Computed values

Compound, Space group, Method, ΔHf [eV per atom]
Li2CoO3, No. 36, r2SCAN+U, -1.6